Crystal  Symmetry  Case  Method  Computed Eg [eV]
Mo₂WO₉  P3̄m1, no. 164  -  hybrid DFT (HSE06)  1.07
ordered In₀.₂Al₀.₈P  R3m, no. 160  [0001] axis strained uniaxially by -1%  DFT (PBE)  1.19
NiCu₂Al  R3̄m, no. 166  [0001] axis strained uniaxially by +2.25%  DFT (PBEsol)  0.00
Ba₂NF  P3̄m1, no. 164  +4.5% equibiaxial strain in (0001)  GW (G0W0 from PBE)  1.64
TiTaO4  Pnc2  -  DFT (PBEsol)  0.00
ordered Mg₀.₂₅Cd₀.₂₅Zn₀.₅S  P3m1, no. 156  under biaxial strain of +1% in the (0001) plane, other dimensions fixed  HSE06@PBE  2.86
ordered InAs₀.₇₅Sb₀.₂₅  Cm, no. 8  under biaxial strain of +2% in the (001) plane, other dimensions fixed  DFT (PBE)  0.00
ordered Hf₀.₅Zr₀.₅SSe  C2, no. 5  C2 ordering, 50% unlike pairs  DFT (r2SCAN)  2.11